Task: estimate the GFN1-xTB (tight binding) result for TaW2MoS8 [P-6m2] (+1% biaxial strain in the (0001) plane).
Answer: density of states within about 0.4 eV of the Fermi level 0.241 states/eV per atom, energy relative to the unstrained cell 2.304 meV/atom and mean in-plane stress, positive in tension 2.076 GPa

Q: What does WC give for ordered W0.125Mo0.875N [P3m1]?
A: The density of states within about 0.4 eV of the Fermi level is 0.405 states/eV per atom.

Q: What does GGA-PBEsol give for W2CrO9 [P4/mmm]?
A: The density of states within about 0.4 eV of the Fermi level is 0.340 states/eV per atom, the spin polarisation near the Fermi level is -11.68 % and the largest spin moment on one atom is 0.129 μB.

Task: estimate the rev-vdW-DF2 result for W2Mo2SeTe7 [Pm] (-1% biaxial strain in the (001) plane).
Answer: density of states within about 0.4 eV of the Fermi level 0.292 states/eV per atom

Task: estimate the rSCAN result for TaSi2CGe2 [P3m1] (-4.5% biaxial strain in the (0001) plane, other dimensions held).
Answer: density of states within about 0.4 eV of the Fermi level 0.333 states/eV per atom

Task: estimate the optB88-vdW result for B2 MnZn [Pm-3m].
Answer: density of states within about 0.4 eV of the Fermi level 0.680 states/eV per atom and largest spin moment on one atom 3.275 μB
Experiment gives Mn0.50Zn0.50 (alloy, β1, CsCl type, Pm-3m) an ordered moment of 3.4 μB (for Mn, canted, total Mn moment, neutron diffraction).

Task: estimate the GGA-PBEsol result for Fe2CoNi [Pmm2].
Answer: density of states within about 0.4 eV of the Fermi level 1.132 states/eV per atom and largest spin moment on one atom 2.462 μB

Q: What does SCAN give for InCuO [P4_222]?
A: The density of states within about 0.4 eV of the Fermi level is 0.283 states/eV per atom.